CaTa4N3 (space group #166), partner: GaN(10-10) | r2SCAN | adhesion energy per unit area on GaN(10−10) from r2SCAN DFT 1.78 J/m2 | Wad/W_coh on GaN(10−10) (r2SCAN) 0.51 | interface energy with GaN(10−10) (r2SCAN) 1.81 J/m2
HfRuRh2In2 (space group #99), partner: GaN(10-10) | r2SCAN | adhesion energy per unit area on GaN(10−10) from r2SCAN DFT 2.14 J/m2 | Wad/W_coh on GaN(10−10) (r2SCAN) 0.51
Sc6In2B (space group Fm-3m), partner: GaN(10-10), face: (1 1 1) | r2SCAN | adhesion energy per unit area on GaN(10−10) from r2SCAN DFT 2.61 J/m2
Sc6Al2N (space group Fm-3m), partner: GaN(10-10) | r2SCAN | adhesion energy per unit area on GaN(10−10) from r2SCAN DFT 2.68 J/m2 | Wad/W_coh on GaN(10−10) (r2SCAN) 1.04 | interface energy with GaN(10−10) (r2SCAN) 0.48 J/m2